Compound, Symmetry, Theory, avg. NN distance at the K site (6 neighbors) [angstrom]
Rb₂KInBr₄, No. 10, r²SCAN, 3.330
K₂ThSnS₄, No. 10, r²SCAN, 3.238
KTl₂InBr₄, No. 10, r²SCAN, 3.295